Simulation summary

Compound, Symmetry, System, Method, Remark, Substitutional energy [eV]
EuRbS2, "R-3m, No. 166", "As replacing S, 1/14 substitution", MACE-MPA-0 (machine-learned potential), -, 2.16
CdHg4Se2Te3, F222, "Sb substituting for Te (next to 4 Hg), 1 in 9", GGA-PBEsol, -, 0.95
Rh6BaSi4, "P-6m2, No. 187", "Pb replacing Si (9-fold site), 1/12 substitution", optB88-vdW, doubtful: it includes the strain energy of another functional's geometry, 3.97
Al2Pd, "Pnma, No. 62", "Ga replacing Al (10-fold site), 1/16 substitution", r²SCAN, -, 0.30